{"formula": "Cs2Rb5CuF9", "sg": "C2/m", "xc": "r2SCAN", "magnetic moment [μB/atom]": 0.00}